Simulation summary

Crystal & Symmetry & Theory & Permittivity at 633 nm (ε1) & Permittivity at 633 nm (ε2) \\
\hline
PdZn3 & I4/mmm & r²SCAN & -6.4 & 9.7 \\
Al4BaIr & Pmma, No. 51 & r²SCAN & 4.5 & 17 \\
PdPt4 & Immm, No. 71 & r²SCAN & -25 & 23 \\
CdZr2 & I4/mmm, No. 139 & r²SCAN & -3.2 & 22 \\
Ta4GeC2N & P-6m2 & r²SCAN & 1.6 & 21 \\
SrZn12 & I4/mmm, No. 139 & r²SCAN & -22 & 36 \\
Ag2O7Pt2 & Fd-3m, No. 227 & r²SCAN & -0.74 & 5.5 \\
CaAg2AlS4 & I-42m & r²SCAN & 4.7 & 1.2 \\